Relaxed structures from a DFT study of Mg on Al's site in GaAl3P4 (P-43m)

They can include metastable forms and reference structures, such as a clean host or a free molecule. Learned potentials proposed many of the starting structures, and made any amorphous part.

A periodic cell (Al17Ga6MgP24, net moment 1 μB), relaxed in DD-RSH-CAM:
48
Lattice="-5.4726 -5.4726 5.4726 -5.4726 5.4726 5.4726 -5.4726 0 -10.9453" pbc="T T T"
P -6.903 1.297 -6.792
Al -8.173 -2.697 -5.495
Al -8.222 2.702 -5.468
Ga -5.492 -0.003 -5.448
P -9.433 -4.238 -4.231
P -6.839 -1.38 -4.068
P -9.588 1.369 -4.085
Mg -10.975 -2.728 -2.717
Al -5.474 -2.741 -2.717
Al -8.189 0.027 -2.722
Al -2.748 -0.005 -2.737
Al -10.947 2.737 -2.739
P -6.84 -4.101 -1.353
P -15.033 -1.378 -1.379
P -4.107 -1.367 -1.362
P -12.313 1.363 -1.383
P -6.835 1.401 -1.364
P -9.592 4.098 -1.36
P -9.473 -1.328 -1.321
Al -8.188 -2.73 0.03
Ga -10.934 -0.005 -0.007
Ga -5.484 0.006 0.008
Ga -0.061 -0.027 -0.025
Al -8.217 2.742 0.004
P -9.572 -4.097 1.378
P -12.318 -1.385 1.352
P -6.841 -1.366 1.402
P -1.395 -1.374 1.39
P -9.578 1.38 1.381
P -4.107 1.382 1.372
P -6.85 4.108 1.367
Al -10.945 -2.731 2.73
Al -8.212 0.012 2.745
Al -5.483 2.749 2.726
Al -5.483 -2.741 2.752
Al -13.649 -0.037 2.782
Al -2.768 -0.002 2.757
P -6.875 -4.094 4.097
P -9.59 -1.365 4.08
P -4.125 -1.381 4.108
P -6.849 1.401 4.088
Al -8.237 -2.712 5.462
Ga -10.939 -0.001 5.478
Ga -5.495 0.02 5.463
Al -8.217 2.739 5.476
P -6.898 -1.325 6.771
P -9.587 1.387 6.851
Al -8.214 0.007 8.184

A periodic cell (Al17Ga6MgP24, charge +1), relaxed in DD-RSH-CAM:
48
Lattice="-5.4726 -5.4726 5.4726 -5.4726 5.4726 5.4726 -5.4726 0 -10.9453" pbc="T T T"
P -6.896 -1.383 -9.483
P -7.029 1.224 -6.665
Ga -5.367 0.042 -5.508
Al -8.162 -2.605 -5.386
Al -8.319 2.674 -5.401
P -6.644 -1.338 -4.152
P -9.641 1.325 -4.021
P -9.316 -3.571 -3.556
Al -8.11 -0.064 -2.856
Al -2.75 0.004 -2.773
Al -5.479 2.717 -2.774
Mg -11.482 -2.694 -2.682
Al -10.933 2.745 -2.684
P -9.268 -1.887 -1.89
P -4.07 -1.369 -1.381
P -6.853 1.337 -1.419
P -12.393 1.418 -1.358
P -9.519 4.129 -1.412
P -15.05 -1.355 -1.335
Al -8.078 -2.821 -0.072
Al -8.175 2.743 -0.059
Ga -5.464 0.003 -0.026
Ga -11.168 0.158 0.155
P -9.517 -4.046 1.332
P -6.856 -1.358 1.327
P -9.516 1.34 1.312
P -12.383 -1.399 1.369
P -4.118 1.365 1.383
P -6.843 4.094 1.362
Al -5.52 -2.716 2.727
Al -8.201 -0.028 2.726
Al -10.881 2.714 2.732
Al -5.491 2.743 2.727
Al -2.84 -0.023 2.81
Al -13.583 0.076 2.825
P -9.586 -1.41 4.043
P -6.896 -4.064 4.1
P -4.17 -1.421 4.147
P -6.865 1.397 4.071
P -12.116 1.296 4.154
Ga -5.737 5.294 5.324
Al -8.281 -2.717 5.471
Ga -10.843 -0.071 5.517
Ga -5.513 0.032 5.456
Al -8.22 2.727 5.476
P -7.039 -1.205 6.716
P -9.611 1.423 6.867
Al -8.284 0.062 8.202

A periodic cell (Al17Ga6MgP24, charge +3), relaxed in DD-RSH-CAM with forces of up to 0.13 eV/Å left:
48
Lattice="-5.4726 -5.4726 5.4726 -5.4726 5.4726 5.4726 -5.4726 0 -10.9453" pbc="T T T"
P -7.066 1.174 -6.674
Al -8.237 -2.494 -5.758
Ga -5.362 0.074 -5.619
Al -8.334 2.683 -5.395
P -4.14 1.35 -4.098
P -6.917 -1.646 -3.96
P -9.659 1.314 -4.05
P -8.675 -3.053 -3.45
Al -8.177 0.023 -2.769
Al -2.761 -0.033 -2.773
Al -5.501 2.746 -2.754
Al -10.948 2.752 -2.746
Mg -11.408 -2.624 -2.54
P -9.282 -1.771 -1.686
P -9.539 4.152 -1.466
P -4.073 -1.361 -1.355
P -12.385 1.404 -1.401
P -6.852 1.366 -1.408
Al -8.174 2.777 -0.063
Al -8.084 -2.878 0.031
Ga -5.504 -0.025 -0.028
Ga -11.206 0.246 0.223
P -6.884 -1.375 1.346
P -9.496 1.357 1.311
P -4.145 1.369 1.32
P -12.398 -1.369 1.367
P -1.423 -1.382 1.412
P -6.847 4.069 1.382
Al -5.539 -2.763 2.678
Al -8.206 -0.036 2.739
Al -2.851 0.003 2.688
Al -5.506 2.683 2.711
Al -10.795 2.62 2.848
Al -13.481 0.133 2.871
P -9.58 -1.416 4.047
P -4.278 -1.298 4.007
P -6.898 -4.092 4.061
P -6.898 1.394 4.079
P -4.084 4.054 4.075
P -12.075 1.274 4.276
Ga -5.799 5.157 5.153
Al -8.272 -2.75 5.436
Ga -5.578 0.038 5.465
Al -8.247 2.704 5.481
Ga -10.805 -0.134 5.585
P -6.985 -1.314 6.727
P -9.581 1.38 6.889
Al -8.251 0 8.166

A periodic cell (Al17Ga6MgP24, charge +2, net moment 1 μB), relaxed in DD-RSH-CAM with forces of up to 0.11 eV/Å left:
48
Lattice="-5.4726 -5.4726 5.4726 -5.4726 5.4726 5.4726 -5.4726 0 -10.9453" pbc="T T T"
P -6.892 -1.394 -9.508
P -7.104 1.131 -6.582
Ga -5.306 0.033 -5.497
Al -8.191 -2.622 -5.403
Al -8.352 2.749 -5.384
P -6.705 -1.331 -4.144
P -9.65 1.318 -4.043
P -9.324 -3.568 -3.534
Al -8.14 -0.036 -2.825
Al -2.739 0.011 -2.774
Al -5.486 2.726 -2.764
Mg -11.483 -2.712 -2.66
Al -10.939 2.749 -2.693
P -9.274 -1.898 -1.876
P -4.068 -1.347 -1.383
P -6.853 1.343 -1.417
P -12.386 1.42 -1.36
P -9.516 4.114 -1.415
Al -8.061 -2.825 -0.067
Ga -5.479 -0.005 -0.033
Al -8.167 2.741 -0.048
Ga -11.171 0.178 0.169
P -9.519 -4.034 1.346
P -6.868 -1.348 1.33
P -9.519 1.349 1.312
P -12.378 -1.385 1.375
P -4.137 1.371 1.366
P -6.843 4.1 1.359
Al -5.519 -2.702 2.704
Al -8.213 -0.026 2.73
Al -2.866 -0.049 2.732
Al -10.865 2.725 2.732
Al -5.511 2.731 2.721
Al -13.578 0.082 2.84
P -9.592 -1.408 4.044
P -6.886 -4.042 4.094
P -6.872 1.383 4.078
P -4.177 -1.397 4.157
P -12.103 1.302 4.15
Ga -5.764 5.279 5.284
Al -8.292 -2.725 5.46
Ga -10.838 -0.071 5.521
Ga -5.543 0.017 5.471
Al -8.235 2.719 5.463
P -7.068 -1.231 6.746
P -9.615 1.427 6.865
Al -8.293 0.08 8.207
P -9.594 -1.352 9.582
